First-principles data

Calculations on the orthorhombic MoO3(100)/tetragonal BiOF(001) interface with r²SCAN+rVV10 with HSE06 band edges yield a valence band offset Ev(MoO3) − Ev(BiOF) of -1.80 eV and a conduction band offset Ec(MoO3) − Ec(BiOF) of -2.80 eV.

With r²SCAN+rVV10, we obtain for F1 Hf1 N1 (R-3m) (partner: Cu(001)) a DFT (r2SCAN+rVV10) work of adhesion to the copper (001) surface of 0.51 J m⁻².

Calculations on Amm2 BaTiO3(010) on P-4m2 InGaP2(100) [zincblende (110)] with r²SCAN+rVV10 yield a separation work of 1.17 J m⁻², a shortest distance across the interface of 2.21 Å and a potential step due to the interface dipole of -1.69 eV.

With r²SCAN+rVV10, we obtain for Cmcm ZrGe2(001) on Fm-3m NaCl(100), fit 2 (remark: this method failed a lab check: work of separation) a separation work of 0.511 J m⁻².

Calculations on P63/mmc Tm(0001) on Fm-3m Cs2GeF6(111) with r²SCAN+rVV10 with HSE06 band edges (remark: this method failed a lab check: a barrier's change between two metals on one substrate; 4f levels left out) yield a φBn of 0.376 eV and a φBp of 8.42 eV.

Calculations on TiO2(110) [P42/mnm] on top of orthorhombic BaZnOS(110) with r²SCAN+rVV10 yield a separation work of 1.68 J m⁻², a shortest distance across the interface of 1.93 Å and a potential step due to the interface dipole of 1.37 eV.

Calculations on cubic ZnTe(110) on top of tetragonal LaCuOSe(100) with r²SCAN+rVV10 yield a separation work of 0.465 J m⁻², a shortest distance across the interface of 2.53 Å and a potential step due to the interface dipole of 0.819 eV.

With r²SCAN+rVV10, we obtain for cubic CaO(100) on top of trigonal La2O2S(0001) a separation work of 1.01 J m⁻², a shortest distance across the interface of 2.34 Å and a potential step due to the interface dipole of -0.791 eV.

With r²SCAN+rVV10, we obtain for Pmmn Cu3Al(001) on I-42d ZnSiAs2(110) a shortest distance across the interface of 2.26 Å and a potential step due to the interface dipole of 0.202 eV.

With r²SCAN+rVV10, we obtain for P42/mnm CrO2(101) on Pnma Fe3C(010) a separation work of 3.47 J m⁻², a shortest distance across the interface of 1.97 Å and a Φ(CrO2) − Φ(Fe3C) of 1.70 eV.

With r²SCAN+rVV10, we obtain for hexagonal PbI2(0001) on top of trigonal CaI2(0001) a separation work of 0.183 J m⁻², a shortest distance across the interface of 4.24 Å and a potential step due to the interface dipole of 0.0855 eV.

Calculations on the cubic SrCl2(111)/hexagonal BaNiO3(10-10) interface with r²SCAN+rVV10 with HSE06 band edges yield a valence band offset Ev(SrCl2) − Ev(BaNiO3) of -2.86 eV and a conduction band offset Ec(SrCl2) − Ec(BaNiO3) of 0.588 eV.

With r²SCAN+rVV10, we obtain for hexagonal Co(10-10) on top of tetragonal BiOBr(001) (remark: this method failed a lab check: work of separation) a separation work of 0.608 J m⁻².

With r²SCAN+rVV10 with HSE06 band edges, we obtain for the cubic Li2Te(111)/SnSe(100) [Pnma] interface a valence band offset Ev(Li2Te) − Ev(SnSe) of -0.330 eV and a conduction band offset Ec(Li2Te) − Ec(SnSe) of 1.61 eV.

With r²SCAN+rVV10 with HSE06 band edges, we obtain for I4/mmm ZrAl3(001) on Fd-3m ZnGa2O4(100) (remark: this method failed a lab check: a barrier's change between two metals on one substrate) a φBn of 0.618 eV and a φBp of 3.80 eV.

With PBEsol, we obtain for a (10-10)-oriented surface of Ni1 Sb2 Y3 Zr3 (P-62m) (no spin) a surface energy of 1.24 J m⁻².

With HSE06 + SOC, we obtain for the Ge0.75Si0.25–Ge0.40625Si0.59375 heterointerface, coherently strained to (001)-oriented Ge0.75Si0.25 a conduction band offset Ec(Si0.59375Ge0.40625) − Ec(Si0.25Ge0.75) of -0.355 eV, a valence band offset Ev(Si0.25Ge0.75) − Ev(Si0.59375Ge0.40625) of 0.203 eV, a calculated energy gap of Ge0.75Si0.25 of 0.925 eV and a calculated energy gap of Ge0.40625Si0.59375 of 0.772 eV.

With r²SCAN+rVV10, we obtain for P4/mmm Ba2Nb5O9(001) on I4/mcm CuAl2(110) a separation work of 1.37 J m⁻², a shortest distance across the interface of 1.89 Å and a Φ(Ba2Nb5O9) − Φ(CuAl2) of -2.31 eV.

Calculations on a vertical PbI2/MoSi2N4 heterostructure of monolayers with r²SCAN+rVV10 with HSE06 band edges (remark: this method failed a lab check: barrier for holes) yield a valence band offset Ev(MoSi2N4) − Ev(PbI2) of 0.823 eV.

With HSE06, we obtain for In1 S1 Se1 (P21/c) a hole density-of-states effective mass (HSE06) of 2.40 m₀, a hole Fermi surface complexity factor (HSE06) of 3.3, a minimum effective mass of holes over all directions at the HSE06 level of 0.44 m₀, a HSE06 hole effective mass along the heaviest direction of 4.52 m₀, a minimum same-k energy spacing between the topmost valence band and the next near the valence band maximum in HSE06 of 0.06 eV and an assured hole Fermi surface complexity factor (HSE06) of 3.3.

With r²SCAN+rVV10 with HSE06 band edges, we obtain for F-43m CdTe(110) on F-43m ScAuSn(110) a valence band offset Ev(CdTe) − Ev(ScAuSn) of -1.47 eV and a conduction band offset Ec(CdTe) − Ec(ScAuSn) of -0.332 eV.

With HSE06 with r²SCAN's spin-orbit shift, we obtain for a vertical MoSe2/HfSeS heterostructure of monolayers a calculated energy gap of HfSeS of 1.41 eV and a calculated energy gap of MoSe2 of 1.79 eV.

Calculations on Ge1 N4 Sn1 Zn2 (Pmn21) with r2SCAN yield a B0 of 169 GPa.

With a dielectric-dependent hybrid + SOC, we obtain for the Ag0.5Na0.5TaO3–NaTaO3 heterointerface, coherently strained to (001)-oriented KTaO3 a valence band offset Ev(Na0.5Ag0.5TaO3) − Ev(NaTaO3) of 0.490 eV, a calculated energy gap of Ag0.5Na0.5TaO3 of 3.53 eV and a calculated energy gap of NaTaO3 of 4.06 eV.

Calculations on C2/m Ni3Sn4(100) on Pnnm InS(100) with r²SCAN+rVV10 (remark: this method failed a lab check: work of separation) yield a separation work of 1.63 J m⁻².

Calculations on the cubic ZnTe(110)/half-Heusler TaRuSb(110) interface with r²SCAN+rVV10 with HSE06 band edges yield a valence band offset Ev(ZnTe) − Ev(TaRuSb) of -0.873 eV and a conduction band offset Ec(ZnTe) − Ec(TaRuSb) of -0.0858 eV.

Calculations on R-3m CuFeO2(11-20) on P63mc BeO(10-10) with r²SCAN+rVV10 yield a separation work of 0.893 J m⁻², a shortest distance across the interface of 1.66 Å and a potential step due to the interface dipole of -0.166 eV.

With r²SCAN+rVV10, we obtain for cubic BaO(100) on top of cubic CaS(100) a separation work of 0.988 J m⁻², a shortest distance across the interface of 2.62 Å and a potential step due to the interface dipole of -2.21 eV.

Calculations on Bi13 La1 Sc26 (P4mm) with r²SCAN+rVV10 yield a volume per atom of 24.7 Å³/atom.

With r²SCAN+rVV10, we obtain for cubic SiGe(110) on top of cubic Ge(110) a separation work of 2.87 J m⁻², a shortest distance across the interface of 2.40 Å and a potential step due to the interface dipole of 0.0213 eV.

Calculations on the Ge–GaSb0.6875P0.3125 heterointerface, coherently strained to (110)-oriented In0.25Ga0.75As with HSE06 + SOC yield a valence band offset Ev(Ge) − Ev(GaP0.3125Sb0.6875) of 0.0501 eV and a calculated energy gap of Ge of 0.340 eV.

Calculations on a (001)-oriented surface of P1 Zr3 (Pnma) with r2SCAN yield an E_vac − EF of 3.68 eV.